DFT results

In$_{3}$Ga$_{4}$PAs$_{6}$ in P1, no. 1, neutral Ga vacancy defect (site 4 of 4), 28-atom supercell, elemental reference states | SevenNet-0 (machine-learned potential) | E$_{f}$: 1.94 eV
BeZnTe2 in Pna21 | rSCAN (remark: doubtful: it includes the strain energy of another functional's geometry) | ΔE$_{f}$: -0.50 eV/atom
Si13C in Imm2, P substituting for Si (site 3 of 7), 7.69% P | AM05 | theoretical energy of the lowest unoccupied state relative to the highest occupied state: 0.000 eV
SrTiF$_{6}$(11$\bar{2}$0) surface in R$\bar{3}$m, no. 166, film thickness 10.7 Å | r²SCAN+SOC (remark: doubtful: it includes the strain energy of another functional's geometry) | E$_{surf}$: 0.23 J m-2